Q: What does r2SCAN with a full core hole give for an O atom (neighbours In at 2.08 Å (which has 5 O), In at 2.17 Å (5 O), In at 2.31 Å (6 O), In at 2.42 Å (6 O); 2.47 Å from the defect) at an O vacancy (charge +2; the missing O was bonded to 4 In; nearest metals In at 2.3 Å, In at 2.4 Å, In at 2.4 Å, In at 2.8 Å and In at 3.4 Å) in amorphous multicomponent oxide with In, Ga and Zn cations in a mole ratio of 10:1:1 (broadened by 1 eV, energy scale aligned to the experimental peak of ZnO) (remark: not checked against measurements; a learned potential made the glass)?
A: The peak cross-section of the O K-edge absorption (1st of 4 peaks) is 0.89 Mb, the peak cross-section of the O K-edge absorption (2nd of 4 peaks) is 0.69 Mb, the peak cross-section of the O K-edge absorption (3rd of 4 peaks) is 0.59 Mb and the peak cross-section of the O K-edge absorption (4th of 4 peaks) is 0.46 Mb.

Q: What does LAK with a full core hole on r2SCAN geometries give for an O atom (neighbours Zn at 1.89 Å (which has 4 O), Zn at 1.94 Å (4 O), Ga at 2.01 Å (5 O), In at 2.34 Å (6 O)) in InGaZnO₄ with an amorphous structure (quenched sample no. 2, free of defects, convolved with a 1 eV broadening function, energies calibrated on the observed peak of ZnO) (remark: not checked against measurements; a learned potential made the glass)?
A: The peak cross-section of the O K-edge absorption (1st of 3 peaks) is 1.14 Mb, the peak cross-section of the O K-edge absorption (2nd of 3 peaks) is 0.68 Mb and the peak cross-section of the O K-edge absorption (3rd of 3 peaks) is 0.51 Mb.

Task: estimate the r2SCAN with half a core hole result for an O atom (of a hydroxyl; neighbours Zn at 1.93 Å (which has 4 O), Zn at 2.05 Å (5 O), Zn at 2.06 Å (4 O); H at 0.984 Å; 0.98 Å from the defect) at interstitial H (charge +1; as a hydroxyl; nearest metals Zn at 2.3 Å, Zn at 2.6 Å, Zn at 2.6 Å, In at 2.7 Å and In at 2.8 Å) in amorphous multicomponent oxide with In, Ga and Zn cations in a mole ratio of 1:1:2 (broadened by 1 eV, energy scale aligned to the experimental peak of ZnO) (remark: not checked against measurements; a learned potential made the glass).
Answer: peak cross-section of the O K-edge absorption (1st of 2 peaks) 0.89 Mb and peak cross-section of the O K-edge absorption (2nd of 2 peaks) 1.34 Mb

Task: estimate the r2SCAN with a full core hole result for an O atom (neighbours Zn at 1.95 Å (which has 5 O), Zn at 2.02 Å (4 O), Zn at 2.05 Å (4 O), In at 2.09 Å (5 O)) in amorphous multicomponent oxide with In, Ga and Zn cations in a mole ratio of 1:1:4 (quenched sample no. 3, free of defects, convolved with a 1 eV broadening function, energies calibrated on the observed peak of ZnO) (remark: not checked against measurements; a learned potential made the glass).
Answer: peak cross-section of the O K-edge absorption (1st of 3 peaks) 1.16 Mb, peak cross-section of the O K-edge absorption (2nd of 3 peaks) 0.55 Mb and peak cross-section of the O K-edge absorption (3rd of 3 peaks) 0.39 Mb

Task: estimate the r2SCAN with a full core hole result for an O atom (neighbours In at 1.99 Å (which has 4 O), In at 2.05 Å (5 O), In at 2.13 Å (6 O); 2.01 Å from the defect) at an O vacancy (charge +2; the missing O was bonded to 3 In; nearest metals In at 2.2 Å, In at 2.3 Å, In at 2.3 Å, In at 3.6 Å and In at 3.6 Å) in amorphous In-Ga oxide (In:Ga = 3:1) (1 eV broadening, energy scale calibrated to ZnO's measured peak) (remark: not checked against measurements; a learned potential made the glass).
Answer: peak cross-section of the O K-edge absorption (1st of 3 peaks) 0.91 Mb, peak cross-section of the O K-edge absorption (2nd of 3 peaks) 0.59 Mb and peak cross-section of the O K-edge absorption (3rd of 3 peaks) 0.50 Mb

Task: estimate the LAK with a full core hole on r2SCAN geometries result for an O atom (neighbours Ga at 1.96 Å (which has 4 O), Zn at 2.01 Å (4 O), In at 2.05 Å (4 O); 1.81 Å from the defect) at an O vacancy (charge +2; the missing O was bonded to 3 In and 1 Ga; nearest metals Ga at 1.6 Å, In at 2.1 Å, In at 2.5 Å, In at 2.8 Å and In at 3.3 Å) in amorphous multicomponent oxide with In, Ga and Zn cations in a mole ratio of 4:1:1 (broadened by 1 eV, energy scale aligned to the experimental peak of ZnO) (remark: not checked against measurements; a learned potential made the glass).
Answer: peak cross-section of the O K-edge absorption (1st of 4 peaks) 1.03 Mb, peak cross-section of the O K-edge absorption (2nd of 4 peaks) 0.67 Mb, peak cross-section of the O K-edge absorption (3rd of 4 peaks) 0.46 Mb and peak cross-section of the O K-edge absorption (4th of 4 peaks) 0.53 Mb

Task: estimate the r2SCAN with half a core hole result for an O atom (neighbours In at 2.08 Å (which has 5 O), In at 2.18 Å (6 O), In at 2.20 Å (5 O)) in amorphous In2O3 (defect-free, quenched sample 1, 1 eV broadening, energy scale calibrated to ZnO's measured peak) (remark: not checked against measurements; a learned potential made the glass).
Answer: peak cross-section of the O K-edge absorption (1st of 3 peaks) 1.17 Mb, peak cross-section of the O K-edge absorption (2nd of 3 peaks) 0.76 Mb and peak cross-section of the O K-edge absorption (3rd of 3 peaks) 0.45 Mb

Q: What does r2SCAN with a full core hole give for an O atom (neighbours Zn at 2.00 Å (which has 4 O), Zn at 2.02 Å (4 O), In at 2.18 Å (5 O), In at 2.25 Å (6 O); 2.7 Å from the defect) at an O vacancy (charge 0; the missing O was bonded to 2 Ga and 1 Zn; nearest metals Ga at 1.4 Å, Ga at 1.7 Å, Zn at 2.0 Å, Zn at 3.0 Å and In at 3.2 Å) in amorphous In-Ga-Zn oxide (In:Ga:Zn = 2:1:2) (1 eV broadening, energy scale calibrated to ZnO's measured peak) (remark: not checked against measurements; a learned potential made the glass)?
A: The peak cross-section of the O K-edge absorption (1st of 2 peaks) is 1.04 Mb and the peak cross-section of the O K-edge absorption (2nd of 2 peaks) is 0.79 Mb.